DFT results

Within r2SCAN, Sc5SnSe4 (I4/m) is found to have a V/N of 21.5 Å3/atom.